Calculated properties

bare Ru(0001) versus 4H-SiC(0001), with one OH on each top Si atom, initial uptake of tricarbonyl(2,3-dimethylbutadiene)ruthenium with no inhibitor, at 10 Pa precursor | transition-state theory on r2SCAN+rVV10 (no better than guessing on published processes) (remark: this method missed its lab check on sticking probabilities; first steps on ideal surfaces, not a film's selectivity; this approach missed its lab check on selectivity; uptake on Ru(0001) may be too high; uptake on hydroxylated SiC is rough) | base-10 logarithm of the Ru(0001)-to-hydroxylated-SiC uptake rate ratio at 150 °C 25.7 | base-10 logarithm of the Ru(0001)-to-hydroxylated-SiC uptake rate ratio at 250 °C 22.2 | base-10 logarithm of the Ru(0001)-to-hydroxylated-SiC uptake rate ratio at 350 °C 19.7